formula & symmetry & method & electron effective mass [m_e] \\
\hline
tetragonal CuAl3P2Se2 & P-4m2, #115 & r2SCAN+rVV10 & 0.41 \\
KInW2O8 & P-3m1 & rMS-RPBEl & 4.46 \\